Q: What does r2SCAN+rVV10 with HSE06 band edges give for P-3m1 CaZn2P2(0001) on P63/mmc WS2(0001)?
A: The valence band offset of the film with respect to the substrate is 0.68 eV and the conduction band offset of the film with respect to the substrate is 0.67 eV.

Task: estimate the dielectric-dependent PBE0 result for the Si–amorphous Sc0.7Si0.3O1.65 interface (remark: a learned potential made the glass; this method failed its lab check).
Answer: calculated forbidden gap width of the dielectric 6.839 eV